1. WO3 in P21/c, Mg on W's site: r2SCAN with HSE06 band edges E_ZPL (electron capture, initial charge -3) 1.65 eV, structural relaxation energy after a defect of charge -3 captures an electron 1.12 eV, average phonon energy for electron capture in charge state -3 52 meV, S (Huang–Rhys, lower bound) for e⁻ capture at q = -3 21.5, classical energy barrier to non-radiative electron capture by the defect in charge state -3 0.06 eV
2. α-AlF3, Ti_i: r2SCAN with HSE06 band edges (remark: a lower state may be missing; an unsure finite-size correction) E_ZPL (electron capture, initial charge +3) 6.94 eV, structural relaxation energy after a defect of charge +3 captures an electron 1.61 eV, average phonon energy for electron capture in charge state +3 69 meV, S (Huang–Rhys, lower bound) for e⁻ capture at q = +3 23.4, classical energy barrier to non-radiative electron capture by the defect in charge state +3 4.41 eV, PL FWHM (300 K, electron capture, initial charge +3) 0.84 eV
3. anosovite-type Ta3N5, Ni_Ta, 8f Wyckoff site, 6 N neighbours, mean distance 2.09 Å: r2SCAN with HSE06 band edges (remark: this method missed its lab check on levels) E_ZPL (electron capture, initial charge -1) 1.16 eV, structural relaxation energy after a defect of charge -1 captures an electron 0.59 eV, average phonon energy for electron capture in charge state -1 66 meV, S (Huang–Rhys, lower bound) for e⁻ capture at q = -1 8.9, classical energy barrier to non-radiative electron capture by the defect in charge state -1 0.14 eV, PL FWHM (300 K, electron capture, initial charge -1) 0.50 eV
4. InAl7N8 (indium aluminum nitride) in Cm, K_In, ordered alloy: r2SCAN with HSE06 band edges + a polaron self-interaction correction E_ZPL (electron capture, initial charge -1) 1.86 eV, structural relaxation energy after a defect of charge -1 captures an electron 0.73 eV, average phonon energy for electron capture in charge state -1 71 meV, S (Huang–Rhys, lower bound) for e⁻ capture at q = -1 10.4, classical energy barrier to non-radiative electron capture by the defect in charge state -1 0.44 eV, PL FWHM (300 K, electron capture, initial charge -1) 0.57 eV
5. wurtzite GaN in P63mc, Ca_Ga: DD-RSH-CAM (remark: a lower state may be missing; this method missed its lab check on levels) E_ZPL (electron capture, initial charge 0) 2.77 eV, structural relaxation energy after a defect of charge 0 captures an electron 0.66 eV, average phonon energy for electron capture in charge state 0 56 meV, S (Huang–Rhys, lower bound) for e⁻ capture at q = 0 11.8, classical energy barrier to non-radiative electron capture by the defect in charge state 0 1.69 eV, PL band maximum ħω_max for radiative capture of a CBM electron in charge state 0 2.11 eV
6. C in Fd-3m, Ca on C's site: hybrid DFT (HSE06) E_ZPL (electron capture, initial charge 0) 2.92 eV, structural relaxation energy after a defect of charge 0 captures an electron 0.32 eV, average phonon energy for electron capture in charge state 0 92 meV, S (Huang–Rhys, lower bound) for e⁻ capture at q = 0 3.5, classical energy barrier to non-radiative electron capture by the defect in charge state 0 5.20 eV, PL band maximum ħω_max for radiative capture of a CBM electron in charge state 0 2.59 eV
7. c-BN, Na_B: hybrid DFT (HSE06) E_ZPL (electron capture, initial charge -1) 3.50 eV, structural relaxation energy after a defect of charge -1 captures an electron 0.60 eV, average phonon energy for electron capture in charge state -1 131 meV, S (Huang–Rhys, lower bound) for e⁻ capture at q = -1 4.6, classical energy barrier to non-radiative electron capture by the defect in charge state -1 3.47 eV, PL band maximum ħω_max for radiative capture of a CBM electron in charge state -1 2.89 eV
8. monoclinic ZrO2, W_Zr: r2SCAN with HSE06 band edges ZPL position for hole capture by a center of charge +1 2.96 eV, relaxation energy for hole capture in charge state +1 0.79 eV, avg. phonon energy (h⁺ capture at q = +1) 80 meV, Huang–Rhys factor (lower bound) for hole capture in the +1 charge state 9.9, classical barrier height Eb for nonradiative h⁺ capture at q = +1 1.48 eV, PL FWHM (300 K, hole capture, initial charge +1) 0.62 eV
9. zinc blende GaAs, W_i: r2SCAN with HSE06 band edges (remark: a lower state may be missing) ZPL position for hole capture by a center of charge 0 0.83 eV, relaxation energy for hole capture in charge state 0 0.19 eV, avg. phonon energy (h⁺ capture at q = 0) 20 meV, Huang–Rhys factor (lower bound) for hole capture in the 0 charge state 9.3, classical barrier height Eb for nonradiative h⁺ capture at q = 0 0.56 eV, PL FWHM (300 K, hole capture, initial charge 0) 0.24 eV
10. YAl3N4 (yttrium aluminum nitride) in Cm, Fe_Y, ordered alloy: DD-RSH-CAM (remark: this method missed its lab check on levels) E_ZPL (electron capture, initial charge +1) 3.47 eV, structural relaxation energy after a defect of charge +1 captures an electron 0.69 eV, average phonon energy for electron capture in charge state +1 71 meV, S (Huang–Rhys, lower bound) for e⁻ capture at q = +1 9.6, classical energy barrier to non-radiative electron capture by the defect in charge state +1 2.82 eV, PL band maximum ħω_max for radiative capture of a CBM electron in charge state +1 2.79 eV
11. sinoite (Si2ON2), Au_Si: r2SCAN with HSE06 band edges ZPL position for hole capture by a center of charge -2 3.37 eV, relaxation energy for hole capture in charge state -2 0.68 eV, avg. phonon energy (h⁺ capture at q = -2) 83 meV, Huang–Rhys factor (lower bound) for hole capture in the -2 charge state 8.2, classical barrier height Eb for nonradiative h⁺ capture at q = -2 2.67 eV, PL FWHM (300 K, hole capture, initial charge -2) 0.58 eV
12. zinc blende AlP, Ni_Al: hybrid DFT (HSE06) (remark: this method missed its lab check on levels) E_ZPL (electron capture, initial charge 0) 1.50 eV, structural relaxation energy after a defect of charge 0 captures an electron 0.24 eV, average phonon energy for electron capture in charge state 0 40 meV, S (Huang–Rhys, lower bound) for e⁻ capture at q = 0 5.9, classical energy barrier to non-radiative electron capture by the defect in charge state 0 1.69 eV, PL band maximum ħω_max for radiative capture of a CBM electron in charge state 0 1.27 eV
13. rhombohedral MoS2, H_i: DD-RSH-CAM (remark: a lower state may be missing; a charge may not be stable; not checked against measurements) ZPL position for hole capture by a center of charge 0 0.91 eV, relaxation energy for hole capture in charge state 0 0.67 eV
14. beta-Si3N4 in P63/m, As_i: hybrid DFT (HSE06) (remark: a lower state may be missing; this method missed its lab check on levels) E_ZPL (electron capture, initial charge +1) 2.92 eV, structural relaxation energy after a defect of charge +1 captures an electron 1.28 eV, average phonon energy for electron capture in charge state +1 65 meV, classical energy barrier to non-radiative electron capture by the defect in charge state +1 0.53 eV, PL band maximum ħω_max for radiative capture of a CBM electron in charge state +1 1.65 eV, PL FWHM (300 K, electron capture, initial charge +1) 0.74 eV
15. zinc blende AlSb, Cr_Al: DD-RSH-CAM (remark: may be too deep; this method missed its lab check on levels) E_ZPL (electron capture, initial charge 0) 1.37 eV, structural relaxation energy after a defect of charge 0 captures an electron 0.15 eV, average phonon energy for electron capture in charge state 0 28 meV, S (Huang–Rhys, lower bound) for e⁻ capture at q = 0 5.6, classical energy barrier to non-radiative electron capture by the defect in charge state 0 2.40 eV, PL band maximum ħω_max for radiative capture of a CBM electron in charge state 0 1.22 eV
16. HfZrO4 (hafnium zirconium oxide) in Cmmm, Ta_Hf: DD-RSH-CAM (remark: this method missed its lab check on levels) ZPL position for hole capture by a center of charge 0 5.20 eV, relaxation energy for hole capture in charge state 0 1.18 eV, avg. phonon energy (h⁺ capture at q = 0) 81 meV, Huang–Rhys factor (lower bound) for hole capture in the 0 charge state 14.6, classical barrier height Eb for nonradiative h⁺ capture at q = 0 3.42 eV, peak photon energy emitted if hole capture by the 0 charge state is radiative 4.02 eV
17. 2H-WS2 in P63/mmc, Ir_W: hybrid DFT (HSE06) E_ZPL (electron capture, initial charge 0) 0.87 eV, structural relaxation energy after a defect of charge 0 captures an electron 0.16 eV, average phonon energy for electron capture in charge state 0 19 meV, S (Huang–Rhys, lower bound) for e⁻ capture at q = 0 8.1, classical energy barrier to non-radiative electron capture by the defect in charge state 0 0.81 eV, PL band maximum ħω_max for radiative capture of a CBM electron in charge state 0 0.71 eV
18. ceria (CeO2), Mo_i: r2SCAN with HSE06 band edges (remark: a lower state may be missing; an unsure finite-size correction) E_ZPL (electron capture, initial charge +4) 1.90 eV, structural relaxation energy after a defect of charge +4 captures an electron 0.29 eV, average phonon energy for electron capture in charge state +4 47 meV, S (Huang–Rhys, lower bound) for e⁻ capture at q = +4 6.2, classical energy barrier to non-radiative electron capture by the defect in charge state +4 2.20 eV, PL FWHM (300 K, electron capture, initial charge +4) 0.33 eV
19. 2H-WSe2 in P63/mmc, Ag_W: hybrid DFT (HSE06) (remark: a lower state may be missing) E_ZPL (electron capture, initial charge 0) 0.89 eV, structural relaxation energy after a defect of charge 0 captures an electron 0.10 eV, average phonon energy for electron capture in charge state 0 22 meV, S (Huang–Rhys, lower bound) for e⁻ capture at q = 0 4.5, classical energy barrier to non-radiative electron capture by the defect in charge state 0 1.55 eV, PL band maximum ħω_max for radiative capture of a CBM electron in charge state 0 0.79 eV
20. cristobalite-like GeSe2 in I-42d, P_Se: hybrid DFT (HSE06) (remark: not checked against measurements) E_ZPL (electron capture, initial charge 0) 1.31 eV, structural relaxation energy after a defect of charge 0 captures an electron 0.29 eV, average phonon energy for electron capture in charge state 0 31 meV, S (Huang–Rhys, lower bound) for e⁻ capture at q = 0 9.5, classical energy barrier to non-radiative electron capture by the defect in charge state 0 0.87 eV, PL band maximum ħω_max for radiative capture of a CBM electron in charge state 0 1.01 eV
21. zinc-blende GaP in F-43m, N on P's site: DD-RSH-CAM ZPL position for hole capture by a center of charge -1 2.16 eV, relaxation energy for hole capture in charge state -1 0.10 eV, peak photon energy emitted if hole capture by the -1 charge state is radiative 2.05 eV, PL FWHM (300 K, hole capture, initial charge -1) 0.17 eV
22. GaAl7N8 (gallium aluminum nitride) in Cm, Si_i, ordered alloy: r2SCAN with HSE06 band edges (remark: a lower state may be missing; an unsure finite-size correction) ZPL position for hole capture by a center of charge +3 2.71 eV, relaxation energy for hole capture in charge state +3 2.13 eV
23. Pb2ZrTiO6 in R3m, Cr on Zr's site: hybrid DFT (HSE06) (remark: a charge may not be stable; this method missed its lab check on levels) E_ZPL (electron capture, initial charge 0) 2.97 eV, structural relaxation energy after a defect of charge 0 captures an electron 1.29 eV, average phonon energy for electron capture in charge state 0 74 meV, classical energy barrier to non-radiative electron capture by the defect in charge state 0 0.55 eV, PL band maximum ħω_max for radiative capture of a CBM electron in charge state 0 1.68 eV, PL FWHM (300 K, electron capture, initial charge 0) 0.77 eV
24. rutile MgF2 in P42/mnm, Cl on F's site: r2SCAN with HSE06 band edges E_ZPL (electron capture, initial charge +1) 7.83 eV, structural relaxation energy after a defect of charge +1 captures an electron 1.51 eV, average phonon energy for electron capture in charge state +1 58 meV, S (Huang–Rhys, lower bound) for e⁻ capture at q = +1 26.1, classical energy barrier to non-radiative electron capture by the defect in charge state +1 6.59 eV, PL FWHM (300 K, electron capture, initial charge +1) 0.78 eV
25. corundum-type Ga2O3, As_O: r2SCAN with HSE06 band edges (remark: this method missed its lab check on levels) ZPL position for hole capture by a center of charge -1 3.34 eV, relaxation energy for hole capture in charge state -1 0.89 eV, avg. phonon energy (h⁺ capture at q = -1) 62 meV, Huang–Rhys factor (lower bound) for hole capture in the -1 charge state 14.4, classical barrier height Eb for nonradiative h⁺ capture at q = -1 1.67 eV, PL FWHM (300 K, hole capture, initial charge -1) 0.61 eV
26. cubic BP, Ni_B: DD-RSH-CAM (remark: this method missed its lab check on levels) E_ZPL (electron capture, initial charge 0) 0.98 eV, structural relaxation energy after a defect of charge 0 captures an electron 0.13 eV, average phonon energy for electron capture in charge state 0 81 meV, S (Huang–Rhys, lower bound) for e⁻ capture at q = 0 1.6, classical energy barrier to non-radiative electron capture by the defect in charge state 0 1.37 eV, PL band maximum ħω_max for radiative capture of a CBM electron in charge state 0 0.85 eV
27. ZnTe in F-43m, Cl on Te's site: r2SCAN+rVV10 with HSE06 band edges (remark: this method missed its lab check on levels) ZPL position for hole capture by a center of charge -1 1.17 eV, relaxation energy for hole capture in charge state -1 0.38 eV, PL FWHM (300 K, hole capture, initial charge -1) 0.34 eV
28. cubic CdS in F-43m, Cr_i: hybrid DFT (HSE06) (remark: a lower state may be missing; this method missed its lab check on levels) ZPL position for hole capture by a center of charge +1 1.12 eV, relaxation energy for hole capture in charge state +1 0.54 eV, avg. phonon energy (h⁺ capture at q = +1) 30 meV, Huang–Rhys factor (lower bound) for hole capture in the +1 charge state 17.9, classical barrier height Eb for nonradiative h⁺ capture at q = +1 0.16 eV, peak photon energy emitted if hole capture by the +1 charge state is radiative 0.58 eV
29. Cu2O in Pn-3m, interstitial Zn: r2SCAN with HSE06 band edges (remark: a lower state may be missing) ZPL position for hole capture by a center of charge 0 1.04 eV, relaxation energy for hole capture in charge state 0 0.08 eV, PL FWHM (300 K, hole capture, initial charge 0) 0.15 eV
30. zinc blende GeSi in F-43m, Pt_Ge: DD-RSH-CAM ZPL position for hole capture by a center of charge -1 0.66 eV
31. anatase (TiO2), Ag_i: DD-RSH-CAM (remark: a lower state may be missing; this method missed its lab check on levels) ZPL position for hole capture by a center of charge +1 2.51 eV, relaxation energy for hole capture in charge state +1 1.12 eV, avg. phonon energy (h⁺ capture at q = +1) 68 meV, Huang–Rhys factor (lower bound) for hole capture in the +1 charge state 16.6, classical barrier height Eb for nonradiative h⁺ capture at q = +1 0.43 eV, peak photon energy emitted if hole capture by the +1 charge state is radiative 1.39 eV
32. monoclinic HfO2, Ru_Hf: r2SCAN with HSE06 band edges E_ZPL (electron capture, initial charge 0) 2.88 eV, structural relaxation energy after a defect of charge 0 captures an electron 0.82 eV, average phonon energy for electron capture in charge state 0 74 meV, S (Huang–Rhys, lower bound) for e⁻ capture at q = 0 11.0, classical energy barrier to non-radiative electron capture by the defect in charge state 0 1.29 eV, PL FWHM (300 K, electron capture, initial charge 0) 0.61 eV